Nb2SeS3 [Pm, #6] | optB86b-vdW | energy cost of exfoliation per unit area (ΔE_exf) 26.9 meV/Å^2
VCoNi2 [Cmcm, #63] | r²SCAN | volume per atom 11 Å³/atom
cation-first GaInP2/Si7Ge interface with Si7Ge under +1% strain | PBEsol | strain magnitude in the barrier 2.46 %
MgZnSnSe4 [I-4, #82] | r²SCAN+rVV10 | calculated Eg 1.4 eV